[DD-r2SCANH] K2LiAlF6 (P4/mmm): offset of the lowest direct gap above the band gap computed with DD-r²SCANH = 0.06 eV
[hybrid DFT (HSE06)] LiAsTeS (Cm): calculated bandgap energy = 0.4 eV
[r2SCAN+rVV10] Co3H3Te2O12 (P1): mean atomic volume = 9 Å³/atom
[DFT (PBE)] Ba2GaTaO6 (Fm-3m): enthalpy of formation = -2.7 eV per atom
[hybrid DFT (HSE06)] NaLi2PS4 (P-42m): calculated bandgap energy = 4.3 eV
[DFT (r2SCAN)] CsAs3F10 (P21): calculated bandgap energy = 5.6 eV
[DFT (r2SCAN)] La2Co2O5 (I-42m): D_calc = 6.35 g/cm³, decomposition energy (negative if stable) = 148 meV per atom, cohesive energy (E_coh) = 5.93 eV per atom
[hybrid DFT (HSE06)] Li3AgO2 (Ibam): calculated bandgap energy = 2.8 eV
[r2SCAN+rVV10] Cs2AgF6 (I4/mmm), no spin: calculated bandgap energy = 0.0 eV
[r2SCAN+rVV10] Zr3N3ICl3 (P-1): enthalpy of formation = -1.9 eV per atom
[r2SCAN+U] CoScI4F (P-42c): total magnetic moment per atom = 0.0 Bohr magnetons per atom
[DFT (r2SCAN)] Mn3P4 (C2/m): D_calc = 5.03 g/cm³, decomposition energy (negative if stable) = 67 meV per atom, cohesive energy (E_coh) = 3.76 eV per atom, total density of states (TDOS) at E_F = 0.31 per eV per atom
[r2SCAN+U] MnFe2GeO6 (R-3): total magnetic moment per atom = 0.0 Bohr magnetons per atom
[PBE force theorem, Monte Carlo] MnCo2Zn2 (P41212), transition: Curie: force-theorem Curie point = 624 K
[DFT (PBE)] HfTaIr (P4/nmm): enthalpy of formation = -0.4 eV per atom
[r2SCAN+rVV10] Na2Si(BO3)2 (R-3m): D_calc = 3.14 g/cm³, decomposition energy (negative if stable) = 97 meV per atom, cohesive energy (E_coh) = 5.90 eV per atom